DFT results

[PET-OMat-S (machine-learned potential)] WNiCuAl (#99): enthalpy of formation = -0.13 eV per atom
[revTPSS] Fe2CoNi2 (#107) (remark: doubtful: it includes the strain energy of another functional's geometry): enthalpy of formation = 0.01 eV per atom
[PBEsol] ordered Hf0.75Zr0.25O2 (#15): enthalpy of formation = -3.62 eV per atom
[PBEsol] MgVO3 (Pm-3m): enthalpy of formation = -2.28 eV per atom
[SevenNet-0 (machine-learned potential)] Y4AlN5 (#139): enthalpy of formation = -1.48 eV per atom
[PBE] ZrTaC2 (#227): enthalpy of formation = -0.83 eV per atom
[LDA] MgSnO2 (#99) (remark: doubtful: it includes the strain energy of another functional's geometry): enthalpy of formation = -1.99 eV per atom
[PET-OMAD-S (machine-learned potential)] ZrSn2PtSe8 (C2/m): enthalpy of formation = -0.56 eV per atom
[PBEsol] TiWRu2 (#123): enthalpy of formation = -0.27 eV per atom
[LDA] fluorite-type SiO2 (#225): enthalpy of formation = -2.09 eV per atom [experimental value: SiO2 (alpha quartz, P3121): formation enthalpy = -910.7 kJ/mol (single crystal, 298.15 K)]
[PET-OMat-S (machine-learned potential)] TaNbMo2C2 (#156), ordered, space group P3m1, 20% unlike pairs: enthalpy of formation = -0.36 eV per atom
[r2SCAN] TiTa5C6 (#164): enthalpy of formation = -0.81 eV per atom
[PBE+U] Sr3BiNiO6 (#15): enthalpy of formation = -2.24 eV per atom
[r2SCAN] Bi2RuFeO6 (#146): enthalpy of formation = -1.28 eV per atom
[SevenNet-l3i5 (machine-learned potential)] ScVSi2S2 (#99): enthalpy of formation = -0.85 eV per atom
[PW91] Co4InGe (P-6m2) (remark: doubtful: it includes the strain energy of another functional's geometry): enthalpy of formation = 0.18 eV per atom